Calculated properties

Q: What does r2SCAN+rVV10 give for W(110) precovered with 0.5 ML O in threefold hollow sites (2×1), with 14.2 F/nm² then adsorbed (1.13 nm² surface cell) (remark: a rebuilt layer, which a real surface needn't reach; from a provisional projection)?
A: The mean F-W ICOHP (added F bonded to 1 W) is -6.81 eV and the mean F-W bond order ICOBI (added F bonded to 1 W) is 0.81.